[ωB97M-V//ωB97X-D3(BJ)] gas-phase dissociative ionization e⁻ + VCp → V⁺ + Cp + 2 e⁻ (remark: not checked against measurements; unsure, as CCSD(T) disagrees): minimum energy thermochemically required for the reaction at 0 K = 10.03 eV